DFT results

| crystal | symmetry | theory | remark | result |
|---|---|---|---|---|
| orthorhombic CdCa2Se3 | No. 71 | PBEsol | doubtful | mh* (harmonic average over directions) 0.410 m_e |
| LaZrBiO6 | P312 | LDA | doubtful | mh* (harmonic average over directions) 3.099 m_e |
| monoclinic Al2B2As3P | No. 6 | r²SCAN+D3(BJ)+SOC | - | mh* (harmonic average over directions) 0.392 m_e; alloy formation enthalpy from the Pmn21 parent compounds AlBP2 and AlBAs2 27.90 meV per atom |
| hexagonal sodium hexafluorohafnate(IV) | No. 189 | r²SCAN+D3(BJ)-ATM | doubtful | mh* (harmonic average over directions) 5.284 m_e |